Computed values

MnVF6 (R-3) by r2SCAN+U => volume 13.2 Å³ per atom
TlBO2 (P-6m2) by r²SCAN => net moment 0.00 μB per atom